Calculated properties

Crystal	Symmetry	System	Theory	Remark	Result
strontium indate	#62	-	r²SCAN	-	highest longitudinal-optic (LO) polar mode frequency 607 cm-1
PbNiIO6	P312	-	r²SCAN	-	mean onsite force constant of the lead atoms 70 N/m; mean onsite force constant of the nickel atoms 380 N/m; mean onsite force constant of the iodine atoms 755 N/m; mean onsite force constant of the oxygen atoms 210 N/m
Y4PSe2S	P2/m	-	r²SCAN	-	phonon energy at 50% accumulation of the 77 K electrical resistivity 15 meV
MgSnAsP	#9	electron transport	r2SCAN with spin–orbit coupling	-	(PF/τ)_max (300 K) 18 ×10¹⁰ W/(m K² s); (PF/τ)_max (600 K) 55 ×10¹⁰ W/(m K² s); (PF/τ)_max (900 K) 85 ×10¹⁰ W/(m K² s)
lanthanum oxycarbonate	#15	-	r²SCAN	-	cell volume per atom 14.4 Å^3/atom
Sc3OsC4	#12	mobile holes (h⁺)	HSE06 with spin–orbit coupling	-	600 K Seebeck coefficient when doped to 1e+18 carriers per cubic centimeter 24 μV K⁻¹; 600 K Seebeck coefficient when doped to 1e+19 carriers per cubic centimeter 24 μV K⁻¹; 600 K Seebeck coefficient when doped to 1e+20 carriers per cubic centimeter 25 μV K⁻¹; 600 K Seebeck coefficient when doped to 1e+21 carriers per cubic centimeter 26 μV K⁻¹
Sr2Zn2O2TeSe	#156	-	r²SCAN	-	maximum longitudinal piezoelectric modulus e 0.44 C/m²; highest longitudinal piezoelectric charge constant d 6.4 pC/N; highest shear-mode piezoelectric charge coefficient 14.0 pC/N; hydrostatic d coefficient magnitude 2.1 pC/N; maximum longitudinal piezoelectric voltage coefficient g33* 63.5 mV m/N; (k_t²)_max 2.0 %
Pb2Se5	P1	-	r2SCAN+rVV10	-	computed band gap of the nonpolar reference structure 0.30 eV
BaCu2F8	#5	mobile holes (h⁺)	r2SCAN with spin–orbit coupling	The undoped crystal's own electrons and holes change the coefficient by 10 μV/K or more up to 10¹⁹ per cm³ at 900 K, and the second set's often at heavier doping and lower temperature too. Those values hang on the gap, and on giving electrons and holes the same relaxation time. r2SCAN usually makes a gap too narrow. HSE06 gives these bands a gap of 3.42 eV; The holes are so heavy that they may hop rather than move in bands, which the calculation assumes	900 K Seebeck coefficient when doped to 1e+18 carriers per cubic centimeter 430 μV K⁻¹; 900 K Seebeck coefficient when doped to 1e+19 carriers per cubic centimeter 616 μV K⁻¹; 900 K Seebeck coefficient when doped to 1e+20 carriers per cubic centimeter 434 μV K⁻¹; 900 K Seebeck coefficient when doped to 1e+21 carriers per cubic centimeter 232 μV K⁻¹
spinel MgRh2O4	#227	mobile holes (h⁺)	r2SCAN with spin–orbit coupling	The undoped crystal's own electrons and holes change the coefficient by 10 μV/K or more up to 10¹⁸ per cm³ at 900 K, and the second set's often at heavier doping and lower temperature too. Those values hang on the gap, and on giving electrons and holes the same relaxation time. r2SCAN usually makes a gap too narrow. HSE06 gives these bands a gap of 3.12 eV; The holes are so heavy that they may hop rather than move in bands, which the calculation assumes	600 K Seebeck coefficient when doped to 1e+18 carriers per cubic centimeter 873 μV K⁻¹; 600 K Seebeck coefficient when doped to 1e+19 carriers per cubic centimeter 675 μV K⁻¹; 600 K Seebeck coefficient when doped to 1e+20 carriers per cubic centimeter 477 μV K⁻¹; 600 K Seebeck coefficient when doped to 1e+21 carriers per cubic centimeter 280 μV K⁻¹
lithium metasilicate	#36	mobile holes (h⁺)	r2SCAN with spin–orbit coupling	-	600 K Seebeck coefficient when doped to 1e+18 carriers per cubic centimeter 790 μV K⁻¹; 600 K Seebeck coefficient when doped to 1e+19 carriers per cubic centimeter 592 μV K⁻¹; 600 K Seebeck coefficient when doped to 1e+20 carriers per cubic centimeter 395 μV K⁻¹; 600 K Seebeck coefficient when doped to 1e+21 carriers per cubic centimeter 206 μV K⁻¹
BaAg2MgF6	#14	-	r²SCAN	has imaginary modes; without LO-TO splitting	ω_max(Γ) 483 cm-1
Ba2LaNbO6	#12	-	r²SCAN	-	high-frequency dielectric constant 4.49; ε0 − ε∞ 43.3; optical index n 2.12; birefringence δ 0.018; reflectance in the transparent region below the gap 0.129; αel 20.8 Å³ per formula unit
Y3TaO7	#2	for T = 300 K	r²SCAN	-	lattice contribution to the thermal conductivity parallel to a 2.9 W/(m·K); lattice thermal conductivity along the b axis 2.7 W/(m·K); lattice part of the thermal conductivity along c 3.2 W/(m·K)
chalcopyrite ZnSnAs2	I-42d	-	r²SCAN	-	temperature derivative of the valence band maximum energy at 300 K without thermal expansion 0.10 meV/K; zero-point renormalization of the valence band maximum at fixed lattice parameters 12 meV; electron–phonon renormalisation of the valence band maximum at 300 K with fixed lattice parameters 33 meV
PdGeS3	#12	for T = 300 K	r2SCAN+rVV10	-	frequency below which phonons contribute 50% of κL 73 cm-1; frequency below which phonons contribute 90% of κL 140 cm-1
BiCrSnO6	P42nm	at 600 K	r2SCAN+U	-	κL along a in a single 100 nm grain 6.0 W/(m·K); b-axis lattice thermal conductivity of a single 100 nm grain 6.0 W/(m·K); lattice thermal conductivity along the c axis within a single 100 nm grain 5.3 W/(m·K)
half-Heusler TiPtGe	#216	for T = 300 K	r²SCAN	-	cubic force at classical thermal amplitudes (% of harmonic) 14; percentage of the inverse lifetime of heat-carrying phonons due to four-phonon collisions 3; percentage contribution of tunneling to thermal conductivity 1
Ag2HgSnTe2Se2	#42	-	HSE06 with spin–orbit coupling	-	intrinsic carrier concentration at 300 K 1.7e+17 per cm³; intrinsic carrier concentration at 600 K 1.7e+18 per cm³; intrinsic carrier concentration at 900 K 6.1e+18 per cm³
Ti2Pt2AlSb	I-42d	-	r²SCAN	without LO-TO splitting	ω_max(Γ) 341 cm-1
hexagonal perovskite Ba3ErRu2O9	-	-	r²SCAN	-	rms thermal displacement of O atoms parallel to c at 298 K 0.092 Å; u_rms of O perpendicular to c at 298 K 0.095 Å
NiN2Se2	#12	mobile holes (h⁺)	r2SCAN with spin–orbit coupling	The undoped crystal's own electrons and holes change the coefficient by 10 μV/K or more up to 10²⁰ per cm³ at 300 K, up to 10²⁰ at 600 K and up to 10²⁰ at 900 K, and the second set's often at heavier doping and lower temperature too. Those values, of which some even have their sign reversed, hang on the gap, and on giving electrons and holes the same relaxation time. r2SCAN usually makes a gap too narrow. HSE06 gives these bands a gap of 0.30 eV	(PF/τ)_max (300 K) 2.9 ×10¹⁰ W/(m K² s); (PF/τ)_max (600 K) 5.5 ×10¹⁰ W/(m K² s); (PF/τ)_max (900 K) 8.5 ×10¹⁰ W/(m K² s)
LiErO2	P21/c	-	r²SCAN	-	frequency of the strongest IR mode 285 cm-1; maximum IR mode intensity 604 km/mol; total infrared intensity 2801 km/mol; highest longitudinal-optic (LO) polar mode frequency 707 cm-1
K2MnU3O11	#167	for T = 600 K	r2SCAN+U	-	lattice contribution to the thermal conductivity parallel to a 1.4 W/(m·K); lattice thermal conductivity along the b axis 1.4 W/(m·K); lattice part of the thermal conductivity along c 1.4 W/(m·K)